According to PET-OMat-S (machine-learned potential), Mo3Se2S2 (space group C2/m) (remark: without LO-TO splitting) has a highest phonon wavenumber at q = 0 (without LO–TO splitting) of 397 cm^-1.
At the rVV10 level, C8H18N2Te4 (space group C2/m) (at 1 GPa) (remark: without LO-TO splitting) shows a highest phonon wavenumber at q = 0 (without LO–TO splitting) of 3037 cm^-1.
According to BEEF-vdW, rhombohedral RbRhS2 (space group #160) (remark: without LO-TO splitting) has a highest phonon wavenumber at q = 0 (without LO–TO splitting) of 304 cm^-1.
According to DFT (PBEsol), Pd4AuCuSn2 (space group Pmmm) (-4.5% biaxial strain in the (001) plane, other dimensions held) (remark: without LO-TO splitting) has a highest phonon wavenumber at q = 0 (without LO–TO splitting) of 257 cm^-1.